Calculated properties

Within RPBE on rescaled rev-vdW-DF2 geometries, one rhodium atom incorporated substitutionally on the titanium sublattice 1.3 Å beneath the C49-TiSi2(021) surface terminated by silicon (b the longest axis and a the shortest) (remark: the same calculation in rev-vdW-DF2 missed its lab check on pure metals; the real surface would probably be partly covered by its own adatoms) is found to have a substitutional energy of Rh at the Ti site (μ_Rh and μ_Ti from the pure solids) of 0.90 eV and an E_seg (vs. equivalent site 4.5 Å deep, negative when this site is preferred) of -0.68 eV.
Within RPBE on rescaled rev-vdW-DF2 geometries, the ferromagnetic Ni(100) surface with one top-plane Ni atom replaced by Ta (remark: the same calculation in rev-vdW-DF2 missed its lab check on pure metals) is found to have a reaction energy for substituting Ta for Ni, consuming solid Ta and forming ferromagnetic solid Ni of -0.52 eV and an E_seg (vs. equivalent site 5.2 Å deep, negative when this site is preferred) of 0.39 eV.
Within RPBE on r2SCAN geometries, V on Ta's site in amorphous Ta39Al14N47 (mean over sites) (remark: not checked against measurements; a learned potential made the glass) is found to have a substitution energy relative to bulk V and bulk Ta of 0.23 eV.
Within BEEF-vdW on rescaled rev-vdW-DF2 geometries, Sc in place of one Ir atom 0.3 Å below the Al/Ir-terminated IrAl(110) surface (remark: the same calculation in rev-vdW-DF2 missed its lab check on pure metals) is found to have a substitutional energy of Sc at the Ir site (μ_Sc and μ_Ir from the pure solids) of -0.18 eV and an E_seg (vs. equivalent site 4.4 Å deep, negative when this site is preferred) of -1.55 eV.